First-principles data

At the SevenNet-l3i5 (machine-learned potential) level, Nb₄CN₃ [Pm3̄m, no. 221] shows a lowest optical phonon at the zone centre (negative if imaginary) of -49.47 cm⁻¹.